PET-OMat-S (machine-learned potential) run on K2WBr3Cl3 (Fmm2) (remark: doubtful: the cell and its end members may not have kept one structure) finished: mixing enthalpy with respect to Fm-3m K2WCl6 and Fm-3m K2WBr6 = 1.459 meV atom⁻¹